Simulation summary

According to r²SCAN, the (0001) surface plane of Co2 Cu1 Ni3 (P-3m1) (d_slab = 18.2 Å) has a vacuum work function of 4.79 eV.

At the HSE06 level, the (10-10) surface of Zr6Al2P (P-62m) (6.5 Å film) shows a vacuum work function of 3.74 eV.